## (100)-oriented BaZnPF surface (space group P4/nmm), terminated by BaZnPF over BaZnPF
DFT-r2SCAN results
surface relaxation Δz of the outer Ba atoms (relative to the slab center, outward positive): -0.05 Å
surface relaxation Δz of the outer Zn atoms (relative to the slab center, outward positive): -0.38 Å
surface relaxation Δz of the outer P atoms (relative to the slab center, outward positive): -0.03 Å
surface relaxation Δz of the outer F atoms (relative to the slab center, outward positive): 0.21 Å